nitrided SiO2 on the polar faces of 4H-SiC, C atom (bonded to 1 H at 1.11 Å and 3 Si at 1.88 to 1.91 Å; bonded to the added H; 0.6 Å into the 4H-SiC from the interface at the Si face (0001) of 4H-SiC) at Al on Si's site with added H (charge 0; 1.5 Å into the 4H-SiC from the interface at the Si face (0001) of 4H-SiC) in a stack
functional: r²SCAN ΔSCF on HSE06 geometries
remark: atoms' shifts narrowly missed their lab check; one small model of the interface
core-level C 1s binding-energy shift (relative to the same atom without the defect): 0.31 eV

hydroxylated (1̄11) surface of monoclinic HfO₂ (2.3 terminal OH/nm², 2.3 bridging OH/nm², 2.3 H₂O/nm²), C atom (bonded to 2 C and N) of intact adsorbed aniline, surface coverage 0.76 nm⁻²
functional: PBEsol ΔSCF on r²SCAN+rVV10 geometries
remark: not checked against measurements
core-level C 1s binding-energy shift (relative to C bonded to N and 2 C in gaseous aniline): -0.36 eV